First-principles data

Task: estimate the DFT-HSE06 result for a neutral Au-site vacancy (V_{Au}) (4-fold site) in Sr2MgAu3Al4 (space group P-4m2) (vs. pure elements, 30 atoms/cell) (remark: doubtful: it includes the strain energy of another functional's geometry).
Answer: formation enthalpy 2.44 eV

Task: estimate the AM05 result for a neutral S-site vacancy (V_{S}) in La3SeS2 (space group P-3m1) (vs. pure elements, 24 atoms/cell) (remark: doubtful: it includes the strain energy of another functional's geometry).
Answer: formation enthalpy 4.96 eV

Q: What does DFT-HSE06 give for a neutral As antisite on the P site (As_{P}) (site 1 of 6) in Ga3Al5P6As2 (space group Pm) (vs. pure elements, 32 atoms/cell) (remark: doubtful: it includes the strain energy of another functional's geometry)?
A: The formation enthalpy is 0.18 eV.

Task: estimate the r²SCAN+SOC result for a neutral Te-site vacancy (V_{Te}) in LiCu3TiTe4 (space group P-43m) (vs. pure elements, 36 atoms/cell) (remark: doubtful: it includes the strain energy of another functional's geometry).
Answer: formation enthalpy 3.81 eV

Q: What does DFT (LDA) give for a neutral F-site vacancy (V_{F}) (site 4 of 4) in GaF3 (space group Cmcm) (gallium-rich, 24 atoms/cell) (remark: doubtful: it includes the strain energy of another functional's geometry)?
A: The formation enthalpy is 1.99 eV.

Task: estimate the MACE-MPA-0 (machine-learned potential) result for a neutral As-site vacancy (V_{As}) in Nb6FeAs2 (space group P31m) (vs. pure elements, 27 atoms/cell).
Answer: formation enthalpy 3.32 eV

Q: What does DFT-HSE06 give for a neutral Ti-site vacancy (V_{Ti}) in Zr3TiN4 (space group Cmmm) (vs. pure elements, 32 atoms/cell) (remark: doubtful: it includes the strain energy of another functional's geometry)?
A: The formation enthalpy is 2.57 eV.

Task: estimate the r²SCAN+rVV10 result for a neutral S-site vacancy (V_{S}) (site 2 of 3) in NbW3S3Se5 (space group Pm) (vs. pure elements, 24 atoms/cell).
Answer: formation enthalpy 3.89 eV

Task: estimate the OFR2 result for a neutral Ta vacancy in Mg3TiTa3N8 (space group R-3m) (30-atom cell, from the pure elements) (remark: doubtful: it includes the strain energy of another functional's geometry).
Answer: formation enthalpy 8.39 eV

Task: estimate the r²SCAN+D3(BJ)-ATM result for neutral H in an interstitial position (H_{i}) in Cd2Zn2SSe3 (space group P3m1) (vs. pure elements, 32 atoms/cell).
Answer: formation enthalpy 2.35 eV

Q: What does DFT (LDA) give for a neutral N interstitial in Ti4SnTe8 (space group R-3m) (26-atom cell, from the pure elements) (remark: doubtful: it includes the strain energy of another functional's geometry)?
A: The formation enthalpy is -1.01 eV.

Q: What does WC give for a neutral O-site vacancy (V_{O}) (site 4 of 4) in TiSi3O8 (space group P3) (vs. pure elements, 36 atoms/cell) (remark: doubtful: it includes the strain energy of another functional's geometry)?
A: The formation enthalpy is 5.22 eV.

Q: What does DFT-PBEsol give for a neutral Ga-site vacancy (V_{Ga}) (next to 1 N) in InGa2N2As (space group P3m1) (vs. pure elements, 24 atoms/cell)?
A: The formation enthalpy is 1.33 eV.

Q: What does PBEsol+D3 give for a neutral Se antisite on the S site (Se_{S}) in Sr3SSe2 (space group Immm) (vs. pure elements, 30 atoms/cell) (remark: doubtful: it includes the strain energy of another functional's geometry)?
A: The formation enthalpy is 0.23 eV.

Task: estimate the r²SCAN+D3(BJ)-ATM result for a neutral Ga vacancy in ScAuGa (space group P63/mmc) (36-atom cell, from the pure elements) (remark: doubtful).
Answer: formation enthalpy 1.77 eV

Q: What does DFT-PBEsol give for a neutral La antisite on the Mg site (La_{Mg}) in Mg3La3PdAu2 (space group P31m) (vs. pure elements, 54 atoms/cell)?
A: The formation enthalpy is 0.59 eV.

Q: What does rev-vdW-DF2 give for a neutral Te antisite on the In site (Te_{In}) in AuInTe2 (space group Pbcn) (vs. pure elements, 32 atoms/cell) (remark: doubtful: it includes the strain energy of another functional's geometry)?
A: The formation enthalpy is 1.69 eV.

Task: estimate the DFT-r2SCAN result for a neutral Y antisite on the In site (Y_{In}) in Y3Sc2InN6 (space group P4mm) (vs. pure elements, 48 atoms/cell).
Answer: formation enthalpy -4.14 eV

Task: estimate the DFT-r2SCAN result for a neutral Ga-site vacancy (V_{Ga}) (site 2 of 3) in Ga3AlP3As (space group Pmm2) (vs. pure elements, 32 atoms/cell).
Answer: formation enthalpy 4.75 eV

Q: What does rev-vdW-DF2 give for a neutral Al-site vacancy (V_{Al}) in Ti3MoAl2 (space group P-3m1) (vs. pure elements, 54 atoms/cell) (remark: doubtful: it includes the strain energy of another functional's geometry)?
A: The formation enthalpy is 2.61 eV.

Q: What does DFT-HSE06 give for a neutral Cd vacancy (site 6 of 6) in Cd3STe2 (space group P3m1) (48-atom cell, from the pure elements) (remark: doubtful: it includes the strain energy of another functional's geometry)?
A: The formation enthalpy is 3.75 eV.

Q: What does DFT-r2SCAN give for a neutral W self-interstitial (W_{i}) in VNbW2O10 (space group P4mm) (vs. pure elements, 28 atoms/cell)?
A: The formation enthalpy is 3.29 eV.

Q: What does r²SCAN+rVV10 give for a neutral Au vacancy in Co2AuSe4 (space group I41/amd) (28-atom cell, from the pure elements)?
A: The formation enthalpy is 0.45 eV.

Q: What does DFT-PBEsol give for a neutral Mn-site vacancy (V_{Mn}) in RaMn2O3 (space group C2/m) (vs. pure elements, 36 atoms/cell)?
A: The formation enthalpy is -0.35 eV.

Q: What does vdW-DF3-opt1 give for a neutral Te-site vacancy (V_{Te}) (site 1 of 4) in Cd3ZnTe4 (space group Pmc21) (vs. pure elements, 32 atoms/cell) (remark: doubtful: it includes the strain energy of another functional's geometry)?
A: The formation enthalpy is 2.45 eV.

Q: What does HSE06+D3(BJ) give for a neutral Se-site vacancy (V_{Se}) (site 5 of 7) in Hf2Zr2SSe7 (space group P3m1) (vs. pure elements, 48 atoms/cell) (remark: doubtful: it includes the strain energy of another functional's geometry)?
A: The formation enthalpy is 4.62 eV.

Task: estimate the DFT-PBEsol result for a neutral Ge vacancy in Hf2GeSb (space group R3m) (28-atom cell, from the pure elements).
Answer: formation enthalpy 2.89 eV

Q: What does r²SCAN+SOC give for a neutral Y-site vacancy (V_{Y}) in LaYPS (space group R3m) (vs. pure elements, 52 atoms/cell) (remark: doubtful: it includes the strain energy of another functional's geometry)?
A: The formation enthalpy is 3.82 eV.

Q: What does DFT-HSE06 give for a neutral Nb-site vacancy (V_{Nb}) (next to 1 C and 5 N) in Nb3CN2 (space group Cmc21) (vs. pure elements, 24 atoms/cell) (remark: doubtful: it includes the strain energy of another functional's geometry)?
A: The formation enthalpy is 3.43 eV.

Task: estimate the DFT-HSE06 result for a neutral Hf-site vacancy (V_{Hf}) (next to 2 C and 1 N) in Hf8C3N2 (space group C2/m) (vs. pure elements, 26 atoms/cell) (remark: doubtful: it includes the strain energy of another functional's geometry).
Answer: formation enthalpy 3.74 eV

Task: estimate the DFT-r2SCAN result for a neutral Ge-on-Ni antisite (next to 2 Ni, 2 Pd and 6 Si) in PdNi7Ge2Si6 (space group Pm) (32-atom cell, from the pure elements).
Answer: formation enthalpy 3.22 eV

Q: What does PET-OMat-S (machine-learned potential) give for a neutral Zr antisite on the Sc site (Zr_{Sc}) (site 1 of 2) in Sc4ZrCu5 (space group P4/mmm) (vs. pure elements, 40 atoms/cell)?
A: The formation enthalpy is 0.32 eV.